{"formula": "V3C2N", "sg": "Immm", "xc": "PBEsol+DMFT", "maximum long-time d-shell magnetic moment in the paramagnetic phase [μ_B]": 0.213, "largest instantaneous d-shell magnetic moment [μ_B]": 1.742, "quasiparticle mass enhancement 1/Z": 1.280}
{"formula": "V3Co6ZnGa2", "sg": "Immm", "xc": "PBEsol+DMFT", "maximum long-time d-shell magnetic moment in the paramagnetic phase [μ_B]": 0.531, "largest instantaneous d-shell magnetic moment [μ_B]": 1.838, "quasiparticle mass enhancement 1/Z": 1.896}